Computed values

## ordered Ba₂Sn₀.₅Ge₀.₅ (P2₁/m, no. 11), (100) facet
DFT (r2SCAN) results
remark: on (100), N next to Ba, H to Ge
energy of NH3's fragments side by side in r2SCAN: -1.24 eV